Computed values

With r2SCAN, we obtain for a neutral Ti-on-Al antisite (Ti_Al) in Al1 Fe2 Ti3 [P4/mmm, No. 123] (24 atoms/cell) a mean outward NN displacement Δr around the defect of -0.008 Å and a maximum displacement of a host atom from its unrelaxed position of 0.044 Å.